DFT results

HSE06 run on Fe6Ni8AlGa (space group Cmmm) finished: calculated E_gap = 0.00 eV
HISS run on (100)-oriented IrCo7Ni2 surface (space group C2/m, no. 12), thickness t = 6.2 Å finished: calculated E_gap = 0.00 eV
HSE06 run on TiPSe, (001) slab, ≈12-Å-thick layer, indices in the ordered crystal's lattice basis finished: calculated E_gap = 0.00 eV
HSE06 run on (100)-oriented Tl2PdHgCl6 surface (space group C2/m, no. 12), thickness t = 10.3 Å finished: calculated E_gap = 3.05 eV
r2SCAN run on (10-11)-oriented Y4Pd2Ag surface (space group R-3m, no. 166), thickness t = 8.4 Å finished: calculated E_gap = 0.00 eV
HISS run on PtNi2Al3 (space group P-3m1), (10-10) surface, 7.2 Å film finished: calculated E_gap = 0.00 eV
HSE06 run on (110)-oriented Hf2ZrC3 surface (space group I4/mmm, no. 139), thickness t = 4.6 Å finished: calculated E_gap = 0.00 eV
HISS+SOC run on CaPtAl, (100) slab, ~7 Å thick, outermost Al replaced by Si finished: calculated E_gap = 0.00 eV
HSE06 run on (100)-oriented ZrTa2C surface (space group Cmmm, no. 65), thickness t = 7.2 Å finished: calculated E_gap = 0.00 eV
PBEsol run on (100)-oriented Sr2MnTeO6 surface (space group I4/m, no. 87), thickness t = 11.2 Å (remark: not the ground state) finished: calculated E_gap = 0.24 eV
r2SCAN run on (110)-oriented ordered Sr0.5Ca1.5Ge surface (space group Pmc21, no. 26), thickness t = 8.5 Å finished: calculated E_gap = 0.34 eV
HSE06 run on Zr2PdGe2 (space group P4/mbm, no. 127) finished: calculated E_gap = 0.00 eV
HSE06 run on Ti4CoPd (space group P4/mmm, no. 123) finished: calculated E_gap = 0.00 eV
TASK run on zinc telluride (space group P4/nmm, no. 129) finished: calculated E_gap = 1.36 eV [experiment: ZnTe (F-43m): band gap = 2.26 eV (298 K)]
HSE06 run on Sc4Ni8Pt8Zn3Au (space group Fmm2) finished: calculated E_gap = 0.00 eV
vdW-DF2 run on (110)-oriented CoNiZn2 surface (space group Fm-3m, no. 225), thickness t = 4.0 Å finished: calculated E_gap = 0.00 eV
HSE06 run on (101)-oriented V5Cr4Ni surface (space group P4/mmm, no. 123), thickness t = 5.7 Å finished: calculated E_gap = 0.00 eV
PBEsol run on (110)-oriented MgRh2Si surface (space group Fm-3m, no. 225), thickness t = 10.5 Å finished: calculated E_gap = 0.00 eV
HSEsol run on ordered SrTe1.5Se0.5 (space group P1, no. 1) finished: calculated E_gap = 0.00 eV
HSE06 run on Hf4Co2SnSb (space group P-1, no. 2) finished: calculated E_gap = 0.00 eV
HSE06 run on (110)-oriented Ag7Cu3 surface (space group P4/mmm, no. 123), thickness t = 8.1 Å finished: calculated E_gap = 0.00 eV
HSE06 run on Y2Cu6Al (space group P-3m1), (11-20) surface, 10.7 Å film finished: calculated E_gap = 0.00 eV
vdW-DF3-opt2 run on (001)-oriented Ti3Zn2N surface (space group P4132, no. 213), thickness t = 10.1 Å finished: calculated E_gap = 0.00 eV
HSE12s+SOC run on Cs2ZnSnTe4 (space group I-42m, no. 121) finished: calculated E_gap = 1.38 eV